Ca2Ni2Cu (Immm), (013) surface, no spin
functional: r2SCAN
γ_surf: 1.01 J/m2

(211) In₄Ce₃Ge surface (#140)
functional: r2SCAN
remark: on (211), N next to Ce, H to Ce and In
dissociation barrier of adsorbed NH₃ (r2SCAN): 0.80 eV
transition-state (TS) energy for NH₃ splitting at the r2SCAN level: -0.202 eV